Calculated properties

Task: estimate the HSE06@PBE result for the (11-20) surface of ClMg2P in P-6m2, no. 187 (thickness t = 6.7 Å).
Answer: ionization energy 5.38 eV